Formula & Space group & Theory & Remark & Highest optical phonon frequency at Γ [cm^-1] \\
\hline
rhombohedral MgZr2N & R3m & PET-MAD-S 1.6 (machine-learned potential) & without LO-TO splitting & 496 \\